formula & system & method & result \\
\hline
an intermediate of the gas-phase ligand exchange Rh(hfac)(CO)2 + Si2H6 → RhH(CO)2 + CF3C(O)CHC(CF3)OSiH2SiH3 & singlet, whose only reacting bonds are the old Rh-O and the new Rh-H; hfac: hexafluoroacetylacetonate & ωB97X-D3(BJ) & ΔS with respect to the free reactants at 298 K and 1 bar -160.1 J/(mol K); internuclear distance R(Rh–Si) of the additional bond between the two reactant fragments 2.34 angstrom; order of the additional rhodium-silicon bond between the two reacting species from Mayer analysis 0.89; net Hirshfeld charge on the first reactant moiety 0.14 e \\
reactant complex of the gas-phase ligand exchange Ti(N(CH3)2)2Cl2 + Zn(C2H5)2 → Ti(N(CH3)2)2(C2H5)Cl + Zn(C2H5)Cl & 2S+1 = 1 & ωB97X-D3(BJ) & ΔS with respect to the free reactants at 298 K and 1 bar -201.8 J/(mol K); net Hirshfeld charge on the first reactant moiety 0.14 e \\